Calculated properties

| crystal | space group | system | functional | remark | formation enthalpy [eV per atom] |
|---|---|---|---|---|---|
| tetragonal HfS$_4$V | I$\bar{4}$, #82 | FM state | r²SCAN | doubtful: it includes the strain energy of another functional's geometry | -1.09 |